Simulation summary

| compound | space group | system | method | remark | result |
|---|---|---|---|---|---|
| 3C-silicon carbide | - | B_Si center, 3C polytype, charge 0, spin 1/2, about C3v symmetry, nucleus: Si with 4 C at 1.89 Å, 3.47 Å from the atom with the most spin, mean of 3 alike | DFT-HSE06 | the isotropic part lacks core polarization | smallest-magnitude principal value of the ²⁹Si hyperfine tensor 2.29 MHz; ²⁹Si A-tensor principal component of second-largest magnitude 3.19 MHz; ²⁹Si HF tensor principal value Aii (largest in magnitude) 3.39 MHz |
| ZrO₂:Ba (Pca2₁, 6.25% cation-site substitution, 3.12% of O sites vacant for charge balance) | - | (001) film, equibiaxial strain -2%, one SQS realization, cell contents Zr₃₀Ba₂O₆₂ | r²SCAN+rVV10 | not checked against measurements | average low-frequency dielectric constant at constant strain 24.1; εzz^S (static, z along the film normal) 28.4; mean optical dielectric constant 5.01; static dielectric constant along the long a axis at fixed strain 20.7; εb at fixed strain (static) 23.1; clamped static relative permittivity along the polar axis c 28.4 |
| a-SiO₂ slab with 4.1 surface OH per nm² | - | reaction [C2H3O2]* + MoOCl4 → Cl* + [C2H3O2]MoOCl3 at a full inhibitor layer of acetic acid (bound by AcOH + OH* → C2H3O2* + H2O; 3.4 per nm²), 1.45 nm² periodic slab model | r²SCAN+rVV10 | an unconfirmed saddle; one patch of a glass that a learned potential made; the slab has a lower form | TS bond length of the reacting Mo–O pair 2.30 Å; TS bond length of the reacting Cl–Si pair 2.25 Å; TS bond length of the reacting Mo–Cl pair 2.64 Å; TS bond length of the reacting O–Si pair 2.09 Å |
| Mo(CO)₆ on clean monoclinic ZrO₂(-111) | - | associative (non-dissociative) adsorption at 0.75 nm⁻² | r²SCAN+rVV10 | - | sum of the net atomic Bader charges over the adsorbate -0.20 e; vacuum level shift upon adsorption 0.55 eV |
| cobalt aluminide (CoAl) | No. 221 | free-standing (110) slab, 1.2 nm thick,, 6 atomic planes, ordered array of 8.9 O adatoms per nm² on the upper surface | DFT-PBEsol | not checked against measurements | E_ads per O atom (vs. ½ O₂, negative = exothermic, ZPE excluded) -3.38 eV |
| conversion of adsorbed CH₂CHCH₂ and adsorbed oxygen into adsorbed CH₂CCH₂ and adsorbed OH on Cu(111) | - | - | RPBE//rev-vdW-DF2 | not checked against measurements | ΔE of reaction with adsorbates at infinite separation 0.48 eV |
| scandium trialuminide (Al₃Sc) | No. 221 | free-standing (111) slab, 1.18 nm thick,, 5 ML, T = 300 K, I ∥ [1-21] | DFT-r2SCAN | not checked against measurements | ballistic conductance per unit width at E − EF = -0.2 eV 5.57 G₀/nm; ballistic conductance per unit width at E − EF = -0.1 eV 4.97 G₀/nm; ballistic conductance per unit width at E − EF = +0.1 eV 5.73 G₀/nm; ballistic conductance per unit width at E − EF = +0.2 eV 6.35 G₀/nm |
| erbium-doped wurtzite GaN (50% of cation sites) | - | zero pressure, one Ga₂₄Er₂₄N₄₈ SQS | DFT (LDA) | the same calculation in r2SCAN+rVV10 missed its lab check | εxx^∞ (x ⊥ c) 6.55; ε∞ (E ∥ c) 6.73 |
| H-terminated Si(001)-(2×1) under −3.0% in-plane strain | - | reaction H* + H* → H2(g) (recombinative desorption; both atoms leave one Si atom) with both atoms from the first of two neighbouring top atoms that aren't dimerised (SiH-H and SiH-H), 2.22 nm² simulation cell | rev-vdW-DF2//r²SCAN+rVV10 | not checked against measurements | ΔE_rxn (separated products) 1.41 eV; E_rxn, adsorbed final state, no desorption 1.36 eV; desorption energy of the gas-phase product 0.05 eV |
| bare (110) face of RuAl | - | C atom (in C6H15O3Si; bonded to 3 H and C; one of 3 alike) of reacted Si(OEt)4 (split into C6H15O3Si (on Al and Ru) and C2H5O (on Al and Ru)), coverage = 1.00/nm2 | r²SCAN+rVV10 | other products may be lower | minimum bond distance r_min(C–H) 1.09 Å; max. C-H bond distance 1.11 Å; bonded C–C distance 1.51 Å; z coordinate relative to the highest non-hydrogen atom of the slab without adsorbate 3.3 Å |
| the gas-phase reaction Si(iPr)F3 → SiHF3 + propene | - | - | CCSD(T)//PBE0-D3(BJ) | not checked against measurements | reaction enthalpy at 298 K 122.4 kJ mol⁻¹ |
| La in place of Zr paired with a vacancy of O at the 180° domain wall on (010) in polar orthorhombic (Pca21) ZrO2 | - | with the tetragonal pattern reversed and the polar layers in register, which is locally Pbca, charge +1, defect at (0, 0, 0) and (-0.25, -0.25, 0.25) of the non-polar parent's cell, 3-fold O site, one defect per 54 Å² of wall | r²SCAN on r²SCAN+rVV10 geometries | not checked against measurements; uncorrected for its images' field, which can attract the wall; the defect changes its form as the wall passes | magnitude of the energy change of the defect from one domain to the other 0.001 eV |